First-principles data

1. trigonal C6 Si5 Sn1 (No. 156), under uniaxial strain of +2.4% in the [0001] direction, other dimensions fixed: GGA-PBE electron effective mass 0.44 m₀
2. rhombohedral Al5 Cl9 (No. 167), pressurized to 6 GPa: DFT-LDA electron effective mass 0.43 m₀
3. trigonal Hf1 S2 Se2 Zr1 (No. 156), (0001) biaxial strain, ε = +1.2%: LDA+SOC (remark: doubtful: the gap is so narrow that the bands may be inverted) electron effective mass 0.50 m₀
4. monoclinic In3 N6 Sc2 Y1 (No. 12), (010) biaxial strain, ε = +1.5%: PW91 electron effective mass 0.20 m₀
5. trigonal ordered In0.5Al0.5N (No. 156): GGA-PBEsol electron effective mass 0.14 m₀
6. trigonal Hg3 Mg2 S8 Zn3 (No. 156): GGA-PBE electron effective mass 0.12 m₀
7. orthorhombic O6 Pb1 Sr1 Zr2 (No. 38): mBJ electron effective mass 0.82 m₀
8. rhombohedral Al1 Ga2 O6 Sc1 (No. 146): revPBE electron effective mass 0.37 m₀